Calculated properties

formation of cyclo[C(CHCH$_{2}$)CHCHCHCH]* and H* from cyclo[C(CHCH$_{3}$)CHCHCHCH]* on the Mo(110) facet was studied in r2SCAN+rVV10//rev-vdW-DF2 (remark: not checked against measurements), where its energy of reaction with all species adsorbed separately equals -0.88 eV.
Within PBEsol ΔSCF on r2SCAN+rVV10 geometries, a surface O atom (bonded to 2 Si, and to Al of the adsorbate; 0.9 Å below the adsorbate-free surface's top heavy atom) beside reacted AlMe2Cl (split into CH3AlCl (on O) and CH3 (on Si)) on non-crystalline SiO$_{2}$ carrying 4.1 fluorine atoms per nm² of surface (coverage 0.69 per nm²) (remark: its lab check passed, but had no case like this; one small patch, and a learned potential made the glass; the surface is metastable, as it has a lower form; other products may be lower) is found to have an E$_{B}$(O 1s) (adsorbate-free surface E$_{vac}$ = 0, calibrated to one experimental line) of 539.90 eV and a binding energy offset of the oxygen 1s photoemission peak from the substrate's own peak of 1.13 eV.
Within HSE06 on r2SCAN geometries, a Zn atom (bonded to 5 O; to 4 O without the defect; 3.42 Å from the defect) at an O vacancy (charge +2; the missing O was bonded to 1 In and 2 Ga; nearest metals Ga at 2.3 Å, In at 2.3 Å, Ga at 2.8 Å, Ga at 3.2 Å and Ga at 3.2 Å) in a-InGaZnO (In:Ga:Zn = 1:3:2) (remark: such values missed their lab check; a learned potential made the glass) is found to have a ⁶⁷Zn C_Q of 17.9 MHz.
Within PBE0-D3(BJ) on r2SCAN+rVV10 geometries, the reaction B-O + NH3 → B-NH2 + H-O of one molecule with one B-O bond in Si$_{28}$B$_{6}$P$_{4}$O$_{75}$ model of BPSG with three B and two P for every 14 Si (at one 1.36 Å bond picked as typical, with the attacked B bonded to 3 O, and the leaving O to 1 B and 1 Si at an angle of 127° to the bond) (remark: the same calculation in r2SCAN+rVV10 missed its lab check on reaction energies; the glass is a bond-switching model) is found to have an overall reaction energy from the free gas molecule and guest-free glass to the product (negative if downhill) of 0.00 eV.
an isolated pair of neutral Br and Sr atoms (lowest electronic state found, spin-unrestricted) was studied in scalar-relativistic LDA (remark: unlike r2SCAN's), where its net number of unpaired electrons at 1.3 Å equals 1.
the aqueous cleavage of the Si-Si bond of SiF-Si across the dimer of a nine-atom cage cut from Si(100) and capped with H (a cluster model of silicon) by water (3 further explicit waters, in pure water, direct path with no adduct) was studied in PBE0-D3(BJ)/SMD//B3LYP-D4 (remark: this method missed its lab check), where its G$_{rel}$ of the reactant complex (RC) at 25 °C, with the infinitely separated reactants set to zero equals 20.1 kJ/mol, its free-energy barrier from the infinitely separated reactants to the first TS at 25 °C (Si–O bond formation, Si–Si bond rupture and H transfer) equals 86.4 kJ/mol, its Gibbs energy with respect to the infinitely separated reactants of the intermediate with the bond cleaved and a new group attached to the centre at 25 °C equals 54.7 kJ/mol, its Gibbs free energy of TS2 (2 H transfers) relative to the separated reactants at 25 °C equals 57.9 kJ/mol and its relative Gibbs energy of the post-reaction complex (25 °C, separated reactants as zero) equals -60.9 kJ/mol.
An O atom (bonded to 1 In and 2 Ga; 3.40 Å from the defect) at an O vacancy holding two H (charge +2; as one H on metal and a hydroxyl; the missing O was bonded to 1 In and 3 Zn; nearest metals Zn at 2.0 Å, Zn at 2.0 Å, In at 2.1 Å, Zn at 2.4 Å and Zn at 3.6 Å) in a-InGaZnO (In:Ga:Zn = 1:1:2) was studied in r2SCAN meta-GGA (remark: not checked against measurements; a learned potential made the glass; without the cell's charged background, about 0.2 eV higher per unit of positive charge; with the core hole its sign may differ), where its initial-state ΔBE(O 1s) vs. the O mean in the defect-free film equals 0.40 eV and its initial-state ΔBE(O 1s) vs. the same atom without the defect equals 0.06 eV.
Within r2SCAN-D4/SMD//B3LYP-D4 with no outer waters, the aqueous-phase conversion of [Fe(H$_{2}$O)$_{6}$]³⁺ to [Fe(H$_{2}$P$_{2}$O$_{7}$)(H$_{2}$O)$_{4}$]⁺ by uptake of H$_{2}$P$_{2}$O$_{7}$²⁻ and loss of 2 H$_{2}$O (ligand, in any protonation state: pyrophosphate) (remark: the same calculation in ωB97M-V/SMD missed its lab check; the method's mean absolute error on like measurements is 8.8 log units) is found to have a common logarithm of the equilibrium binding constant at 25 °C of 25.2.
A hafnium interstitial ($\mathrm{Hf_{i}}$) in diamond cubic Si (charge +2, spin 1, about C3v symmetry, nucleus: Hf with 10 Si at 2.52 to 2.85 Å, part of the defect and with the most spin) was studied in r2SCAN on HSE06 geometries (remark: hardly checked against measurements for such a metal; the ground state is unsure; the orbital term is left out, and may be large; the isotropic part lacks core polarization), where its isotropic component of the ¹⁷⁷Hf hyperfine tensor equals 9.90 MHz and its axial hyperfine constant b of hafnium-177 with A∥ = a + 2b equals -1.43 MHz.
Ir(CH$_{2}$CHCCH$_{2}$)* → Ir* + CH$_{2}$CHCCH$_{2}$* on the Ir(111) surface was studied in optB88-vdW//rev-vdW-DF2 (remark: this method puts whole depositions too far uphill), where its energy of reaction with all species adsorbed separately equals -0.03 eV.
Si-terminated HfSi(210) (unit cell with b < c < a) with an adsorbed layer of N(CH$_{3}$)$_{2}$ (1.07 nm² cell) was studied in r2SCAN+rVV10//rev-vdW-DF2 (remark: not checked against measurements; the surface itself rearranges; a forced packing, past saturation), where its mean formation energy per adsorbate at 7.5 per nm², referenced to CH$_{4}$(g), NH$_{3}$(g) and H$_{2}$(g) equals 2.74 eV.
Within r2SCAN on HSE06 geometries, a nitrogen atom occupying an oxygen lattice site complexed with a fluorine atom occupying an oxygen lattice site ($\mathrm{N_{O}}$–$\mathrm{F_{O}}$) in cubic In$_{2}$O$_{3}$ (charge +1, spin 1/2, about C1 symmetry, nucleus: In with 1 N at 2.11 Å, 4 O at 2.16 to 2.19 Å and 1 F at 2.28 Å, 2.11 Å from the atom with the most spin) is found to have a C$_{Q}$(¹¹⁵In) of -239 MHz and a local spin population from Voronoi analysis of -0.008 electrons.
the Σ25 (430)[001] symmetric tilt grain boundary in CsCl-type RhAl was studied in r2SCAN meta-GGA (remark: may depend on the cell's size), where its distance from the center of the largest interstitial hole to the nearest nucleus equals 2.21 Å.
the dissociative (e,2e) reaction of gas-phase ReCl leading to Cl⁺ and atomic Re was studied in B2GP-PLYP-D3(BJ)//ωB97X-D3(BJ) (remark: not checked against measurements; includes a large, rough spin-orbit shift; a ground state's spin is unsure), where its 0 K thermochemical threshold energy equals 16.22 eV.
Within rev-vdW-DF2//r2SCAN+rVV10, the reaction Zr(NMe2)4 → C8H23N4Zr* + H* (by C-H scission; Zr(NMe2)4 = tetrakis(dimethylamido)zirconium) on bare (0001) face of cobalt (0.84 nm² cell) (remark: r2SCAN+rVV10 missed its lab check on barriers; crowded by its periodic images) is found to have an activation barrier from the adsorbed state of 0.68 eV and a transition-state energy referenced to the reactants at infinite separation of -1.68 eV.
one Zr atom on free-standing pristine monolayer 1H-MoTe2 was studied in rev-vdW-DF2 on r2SCAN+rVV10 geometries (remark: the same calculation in r2SCAN+rVV10 missed its lab check), where its binding strength at the deepest site, measured from the isolated atom (positive if bound) equals 5.65 eV.